{"formula": "Sr6YGa(BO3)6(3-2-12) surface", "sg": "No. 148", "case": "O termination above O and 2 O, from the bulk band edges", "xc": "HSE06", "ionization potential (IP) [eV]": 7.27}
{"formula": "Ca2BiO2(AsO4)", "sg": "No. 36", "case": "(110) face, O termination above CaO, from the bulk band edges", "xc": "r2SCAN", "ionization potential (IP) [eV]": 5.60}
{"formula": "cupromolybdite (Cu3Mo2O9)", "case": "(001) face, O termination above O and Mo, from the bulk band edges", "xc": "HSE06", "ionization potential (IP) [eV]": 9.29}
{"formula": "Sr3MnSn2O9(01-11) surface", "sg": "No. 164", "case": "Sr3O3 termination above MnSn2O6, from the bulk band edges", "xc": "r²SCAN+U", "ionization potential (IP) [eV]": 4.40}
{"formula": "Ba2TbNbO6", "sg": "I4/m", "case": "(110) surface, ending in O over TbNbO2, from the bulk band edges", "xc": "HSE06", "remark": "4f levels left out", "ionization potential (IP) [eV]": 6.32}
{"formula": "spinel MnSc2S4(100) surface", "case": "a half layer of Mn termination above Sc2S4, from the bulk band edges", "xc": "r2SCAN", "ionization potential (IP) [eV]": 5.84}
{"formula": "In2SnTe(101) surface", "sg": "No. 122", "case": "a half layer of In termination above Sn, from the bulk band edges", "xc": "r²SCAN+rVV10", "ionization potential (IP) [eV]": 4.42}
{"formula": "MgCdSn2As4", "sg": "I-4", "case": "(001) surface, ending in half a plane of As over CdSn, from the bulk band edges", "xc": "r²SCAN+rVV10", "ionization potential (IP) [eV]": 5.23}